DFT results

Compound	Symmetry	Method	Result
Al$_2$EuSi$_2$	P$\bar{3}$m1	DFT (r2SCAN)	absorption cross section per unit volume of a small sphere in water from 400 to 700 nm 7.5 μm²/μm³; absorption cross section per unit volume of a small sphere in water from 700 to 1350 nm 4.7 μm²/μm³
double perovskite barium magnesium tungstate	Fm$\bar{3}$m	GW (G0W0 from r²SCAN)	calculated band-gap energy 4.79 eV
Cl$_{11}$RbV$_4$	Pmma	r²SCAN+U+rVV10	DOS(E$_F$) 0.17 per eV per atom
Al$_2$Ir$_2$Y	I4/mmm	DFT (r2SCAN)	d$_{NN}$(Ir–Al) 2.51 Å; d$_{NN}$(Y–Ir) 3.08 Å
ZnCoAs2O7	P21/c	r²SCAN+U shifted to the HSE06 gap	photon energy hν at the 1 per micron onset of direct absorption 4.29 eV; calculated onset energy in excess of the band gap E$_g$ 0.78 eV; photon energy hν at the 10 per micron onset of direct absorption 5.42 eV; coefficient of direct absorption for 589 nm light 0.00 per μm; ideal solar cell efficiency for a 0.5 μm thick absorber with direct absorption only 0.2 %
SrHf4S8	R-3m	DFT (r2SCAN)	number of electrons in occupied 5d states per Hf atom 2.8; number of electrons in occupied 3p states per S atom 4.7; normalized first moment of the occupied S 3p projected density of states about E$_F$ -4.34 eV
AgCl$_4$CsH$_2$	I222	hybrid DFT (HSE06)	calculated band-gap energy 4.88 eV
Fe$_7$Hf$_3$Mn$_2$	R$\bar{3}$m	DFT (r2SCAN)	number of electrons in occupied 5d states per Hf atom 3.2; normalized first moment of the occupied Hf 5d projected density of states about E$_F$ -2.31 eV; number of electrons in occupied 3d states per Mn atom 5.7; normalized first moment of the occupied Mn 3d projected density of states about E$_F$ -2.77 eV; number of electrons in occupied 3d states per Fe atom 6.8; normalized first moment of the occupied Fe 3d projected density of states about E$_F$ -2.43 eV
W3MoTe2Se2S4	P3m1	r²SCAN+rVV10	main component V$_{zz}$ of the EFG tensor at Mo -9.14 ×10²¹ V/m²; EFG asymmetry parameter η at the Mo site 0.00; Mo NQCC (absolute value) 4.86 MHz; position of the highest-frequency peak in the molybdenum NQR spectrum 1.46 MHz
Rh$_2$RuY$_5$	Pbam	DFT (r2SCAN)	imaginary part of the dielectric constant due to interband transitions at 3 eV 17; imaginary part of the dielectric constant due to interband transitions at 5 eV 6.1
AsCrMn$_2$N	I$\bar{4}$2m	DFT (r2SCAN)	magnetization M 0.00 μB per atom
CoF$_6$Zn	R$\bar{3}$	r²SCAN+U shifted to the HSE06 gap	refractive index for 589 nm light polarised normal to the c axis 1.92; refractive index n in the crystallographic c direction at λ = 589 nm 1.94